DFT results

Crystal & System & Theory & Wiberg index for the molybdenum–chlorine bond & Molybdenum–hydroxo Wiberg bond order (WBO) \\
\hline
[MoCl$_{2}$(OH)$_{4}$]²⁻ anion in water & octahedral, spin multiplicity 3 & ωB97M-V/SMD//B3LYP-D4 with no outer waters & 0.50 & 0.63 \\